With the RPA on a reaction (on r2SCAN's orbitals), we obtain for Ag3HfTe4 [P-43m] a RPA energy released on O2 uptake of 10.48 eV per molecule. Calculations on AsOsP [P2/m, monoclinic] with the RPA on a reaction (on r2SCAN's orbitals) yield a RPA energy released on O2 uptake of 5.27 eV per molecule. Calculations on MgSnN2 [Pna21] with the RPA on a reaction (on r2SCAN's orbitals) yield a RPA energy released on O2 uptake of 8.20 eV per molecule. Calculations on ZnIn2SnP4 [I-42m] with the RPA on a reaction (on r2SCAN's orbitals) yield a RPA energy released on O2 uptake of 6.43 eV per molecule. With the RPA on a reaction (on r2SCAN's orbitals), we obtain for Ag2CaTe2 [P-3m1, trigonal] a RPA energy released on O2 uptake of 5.52 eV per molecule. With the RPA on a reaction (on r2SCAN's orbitals), we obtain for thallium gallium telluride [I4/mcm, tetragonal] a RPA energy released on O2 uptake of 5.44 eV per molecule. With the RPA on a reaction (on r2SCAN's orbitals, with some energies from r2SCAN+rVV10), we obtain for Ag3NbTe4 [P-43m] (remark: with the correction of another form of a product) a RPA energy released on O2 uptake of 7.20 eV per molecule. With the RPA on a reaction (on r2SCAN's orbitals), we obtain for Bi2S2Te [R-3m, rhombohedral] (reaction: uptake_O2) a RPA energy released on O2 uptake of 4.21 eV per molecule.